Simulation summary

With r2SCAN, we obtain for La$_{2}$AuZnAg$_{2}$ in Cm, No. 8 (remark: doubtful: the cell and its end members may not have kept one structure) an energy of mixing from La2AuAg3 and La2AuZn3 in the Pmm2 structure of -8.539 meV/atom.